Simulation summary

## methylated amorphous SiO2 (a model of SiOCH), with 2.8 Si-CH3 and 1.4 OH per nm², reaction [C2H2O2]H* + RuO4 → [C2H2O2]ORuO2(OH)* at a full inhibitor layer of acetic acid (bound by AcOH + OH* → C2H3O2* + H2O; 0.7 per nm²), 1.45 nm² cell, gas at 10 Pa
transition-state theory on optB88-vdW//r²SCAN+rVV10 results
remark: not checked against measurements; one patch of a glass that a learned potential made; the product can fall back, so it assumes a further step that takes 1 s; the slab may have a lower form; with estimated vibrations
log10 of the net rate per site in s⁻¹ at 150 °C, ignoring competing reactions: -8.8
log10 of the net rate per site in s⁻¹ at 250 °C, ignoring competing reactions: -7.4
log10 of the net rate per site in s⁻¹ at 350 °C, ignoring competing reactions: -8.0